| Compound | Symmetry | Functional | Calculated band gap [eV] |
|---|---|---|---|
| BaBr₂N₂ | P-3m1 | HSE06 | 5.5 |
| AgBr₆PRb₂ | Fm-3m | HSE06 | 1.0 |